Calculated properties

Ca4SnZn3 [R-3m, no. 166], (10-10) facet, 4.5 Å thick film; PBEsol; mean density of states in a window of roughly ±0.2 eV centred on E_F 0.859 states/eV per atom